DFT results

RPBE//r2SCAN+rVV10 run on (111) BaF₂ surface, reaction BaI* + F* → Ba vacancy + BaFI(g) at a top Ba atom (originally bonded to 7 F), surface unit cell of 1.48 nm² (remark: not checked against measurements) finished: desorption energy of the volatile etch product = 4.06 eV
RPBE//r2SCAN+rVV10 run on uncovered (110) surface of TiO₂ in the rutile structure, reaction Ti(CF3COO)4* + 4 H* (on O) → Ti vacancy holding 4 H + Ti(CF3COO)4(g) at a top Ti atom (originally bonded to 5 O), surface unit cell of 1.15 nm² (remark: not checked against measurements; a state may be metastable; crowded by its periodic images; sensitive to the slab's thickness) finished: desorption energy of the volatile etch product = 0.15 eV
RPBE//r2SCAN+rVV10 run on fluorinated wurtzite ZnO (101̄0) surface with an F coverage of 11.9 nm⁻², reaction Zn(NH3)2* + 2 F* → Zn vacancy + ZnF2(NH3)2(g) at a top Zn atom (originally bonded to 4 F and 1 O), surface unit cell of 1.34 nm² (remark: not checked against measurements; the surface is metastable, as it has a lower form) finished: desorption energy of the volatile etch product = 1.16 eV
HSE06-D3(BJ)//r2SCAN+rVV10 run on beta-ZrF₄ (100), reaction Zr(py)* + 4 F* → Zr vacancy + ZrF4(py)(g) (py = pyridine) at a top Zr atom (originally bonded to 6 F), surface unit cell of 1.54 nm² (remark: not checked against measurements) finished: desorption energy of the volatile etch product = 3.74 eV
ωB97M-V//r2SCAN+rVV10 run on fluorinated m-HfO₂(1̄11) with 18.3 F/nm², reaction Hf(HCOO)2* + 2 F* → Hf vacancy + HfF2(HCOO)2(g) at a top Hf atom (originally bonded to already come out onto the surface, 6.3 Å from its site, and has 6 F), rebuilt surface, 1.31 nm² simulation cell (remark: not checked against measurements; the surface has many rebuilt forms, and lower ones may exist; the surface is metastable, as it has a lower form) finished: desorption energy of the volatile etch product = 4.04 eV
HSE06-D3(BJ)//r2SCAN+rVV10 run on chlorinated monoclinic HfO2(-111), with 9.2 Cl per nm², reaction Hf(tfac)2* + 2 Cl* → Hf vacancy + HfCl2(tfac)2(g) (tfac = trifluoroacetylacetonate) at a top Hf atom (originally bonded to 4 O and 3 Cl), 1.31 nm² cell (remark: not checked against measurements; includes the strain of a crowded layer; may include a rearrangement of the surface) finished: desorption energy of the volatile etch product = 2.27 eV
rev-vdW-DF2//r2SCAN+rVV10 run on (100) HfF₄ surface, reaction Hf(NMe2)4* → Hf vacancy + Hf(NMe2)4(g) at a top Hf atom (originally bonded to 6 F), surface unit cell of 1.52 nm² (remark: not checked against measurements) finished: desorption energy of the volatile etch product = 2.89 eV
HSE06-D3(BJ)//r2SCAN+rVV10 run on InF3(01-12), reaction InI2* + F* → In vacancy + InFI2(g) at a top In atom (originally bonded to 6 F), 1.17 nm² cell (remark: not checked against measurements; a state may be metastable) finished: desorption energy of the volatile etch product = 3.66 eV
HSE06-D3(BJ)//r2SCAN+rVV10 run on (101̄4) CoCl₂ with one additional CoCl₂ unit, reaction Co(CH3)2* → Co(CH3)2(g) at the added Co atom (originally bonded to 4 Cl), surface unit cell of 1.49 nm² (remark: not checked against measurements; another spin state is close in energy) finished: desorption energy of the volatile etch product = 0.74 eV
HSE06-D3(BJ)//r2SCAN+rVV10 run on α-Al₂O₃(0001) slab with a fluorinated surface holding 15.3 F per nm², reaction AlBr* + 2 F* → Al vacancy + AlF2Br(g) at a top Al atom (originally bonded to 3 O and 3 F), surface unit cell of 1.37 nm² (remark: not checked against measurements) finished: desorption energy of the volatile etch product = 3.57 eV
ωB97M-V//r2SCAN+rVV10 run on (110) ZnF₂ surface, reaction ZnBr* + F* → Zn vacancy + ZnFBr(g) at a top Zn atom (originally bonded to 5 F), surface unit cell of 1.65 nm² (remark: not checked against measurements) finished: desorption energy of the volatile etch product = 3.44 eV
RPBE//r2SCAN+rVV10 run on (101̄0) LaCl₃ surface, reaction La(CH3COO)* + 2 Cl* → La vacancy + LaCl2(CH3COO)(g) at a top La atom (originally bonded to 8 Cl), surface unit cell of 1.96 nm² (remark: not checked against measurements) finished: desorption energy of the volatile etch product = 2.21 eV
RPBE//r2SCAN+rVV10 run on fluorinated bixbyite In₂O₃(111) with 3.4 F/nm², reaction In(acac)3* → In vacancy + In(acac)3(g) at a top In atom (originally bonded to 3 O and 3 F), surface unit cell of 1.78 nm² (remark: not checked against measurements; a state may be metastable) finished: desorption energy of the volatile etch product = -1.11 eV
r2SCAN+rVV10 run on α-AlF3(01-12) with one added AlF3 unit, reaction Al(HCOO)* + 2 F* → AlF2(HCOO)(g) at the added Al atom (originally bonded to 5 F), 1.92 nm² cell (remark: not checked against measurements; a state may be metastable) finished: desorption energy of the volatile etch product = 3.39 eV
r2SCAN+rVV10 run on HfF₄ (amorphous), reaction Hf(py)* + 4 F* → Hf vacancy + HfF4(py)(g) (py = pyridine) at a top Hf atom (originally bonded to 6 F), surface unit cell of 1.39 nm² (remark: not checked against measurements; one site of one small amorphous model) finished: desorption energy of the volatile etch product = 3.65 eV
r2SCAN+rVV10 run on fluorinated β-Ga2O3(010), with 11.6 F per nm², reaction Ga(NMe2)* + 2 F* → Ga vacancy + GaF2(NMe2)(g) at a top Ga atom (originally bonded to 3 F and 2 O), 1.37 nm² cell (remark: not checked against measurements; the surface is metastable, as it has a lower form) finished: desorption energy of the volatile etch product = 5.68 eV